DFT results

Compound; Space group; Functional; Remark; Result
V2SnC MAX phase; -; r2SCAN meta-GGA; the magnetic order is undecided; "largest atomic moment 0.31 μB; magnetisation 0.00 T; size of the spin polarisation at Fermi level 0.00 %; lead of parallel spins over the best other order -1 meV per magnetic atom"
WTeSe; P-3m1; HSE06 hybrid DFT; -; calculated least direct gap 1.69 eV